DFT results

r2SCAN run on Se4Zr5 in I4/m, No. 87 finished: a = 10.45 Å, lattice parameter c = 3.662 Å, calculated density = 6.408 g cm⁻³, average distance from each atom to its closest neighbor = 2.776 Å, minimum first-shell coordination distance d_min of Se = 2.762 Å, longest Se bond length in the first coordination shell = 2.882 Å
HSE06 run on Bi6O12W in R-3, No. 148 finished: a = 10.48 Å, lattice parameter c = 9.347 Å, calculated density = 9.135 g cm⁻³, average distance from each atom to its closest neighbor = 2.063 Å